Simulation summary

crystal	symmetry	system	method	remark	result
K4HgP2 (potassium mercury phosphide)	R-3m	neutral V(Hg) center, 28-site supercell	PBE	-	net spin magnetization integrated over the cell 2 μ_B
vacancy-ordered double perovskite Cs2SnCl6	Fm-3m	neutral Cl vacancy, 36-atom cell	PBEsol	doubtful	net spin magnetization integrated over the cell 0.999 μ_B
w-BN	P6$_3$mc	Zn dopant on a B site, 1 of 18 replaced	PBE+D3	doubtful	net spin magnetization integrated over the cell 0.393 μ_B; largest local magnetic moment (spin contribution) 0.056 μ_B
Mg3Zn2O5	R-3m	F substituting for O (next to 6 Mg), 20% F	PBEsol	doubtful	net spin magnetization integrated over the cell 0.100 μ_B; largest local magnetic moment (spin contribution) 0.021 μ_B
ordered Cs0.5Rb0.5NiCl3	P-6m2	neutral F(i) center, 30-site supercell	PBE	-	net spin magnetization integrated over the cell 11 μ_B; largest local magnetic moment (spin contribution) 1.460 μ_B
CaTiSiO5	C2/c	neutral Ca vacancy, 32-atom cell	PBE	-	net spin magnetization integrated over the cell 2 μ_B; largest local magnetic moment (spin contribution) 0.423 μ_B
ordered Ge0.5Si2.5N4	Pm	Bi(Si) center (site 5 of 5), 1-in-15 replacement	r²SCAN+rVV10	-	net spin magnetization integrated over the cell 1 μ_B; largest local magnetic moment (spin contribution) 0.197 μ_B
In2Ge2O7	Fd-3m	Pb substituting for In, 1 in 8	PBEsol	doubtful	net spin magnetization integrated over the cell 0.104 μ_B; largest local magnetic moment (spin contribution) 0.027 μ_B
BSb	-	neutral V(B) center in a sheet, 32-site supercell	HSEsol	doubtful: the k-mesh, or the interpolation on it, may be too coarse	net spin magnetization integrated over the cell 3 μ_B; largest local magnetic moment (spin contribution) 0.337 μ_B
Bi4O4Cl3Br	Amm2	neutral Br interstitial, 24-atom cell	PBE+D3(BJ)	doubtful	net spin magnetization integrated over the cell 0.334 μ_B; largest local magnetic moment (spin contribution) 0.101 μ_B
melilite-type Ba2ZnGe2O7	-	Sb(Ge) center, 1-in-4 replacement	r2SCAN	-	net spin magnetization integrated over the cell 0.999 μ_B; largest local magnetic moment (spin contribution) 0.205 μ_B
corundum-type In2O3	R-3c	N substituting for O, 16.7% N	PBEsol	-	net spin magnetization integrated over the cell 1 μ_B; largest local magnetic moment (spin contribution) 0.511 μ_B